DFT results

1. Ti2W (space group I4/mmm, No. 139): PBE+SOC DOS within ~0.2 eV of EF 1.657 states/eV per atom, ⟨vF⟩ 2.582 10⁵ m/s
2. NiCuRu2 (space group Pmmm, No. 47), under biaxial strain of +3% in the (001) plane, other dimensions fixed: PW91 DOS within ~0.2 eV of EF 1.252 states/eV per atom, ⟨vF⟩ 3.157 10⁵ m/s